Simulation summary

Task: estimate the time-dependent LDA result for KHS [P4/nmm].
Answer: energy loss at the strongest EEL peak by time-dependent density functional theory 18.7 eV

Q: What does time-dependent LDA give for Cl6Rb2Th [P-3m1, trigonal]?
A: The energy loss at the strongest EEL peak by time-dependent density functional theory is 24.3 eV.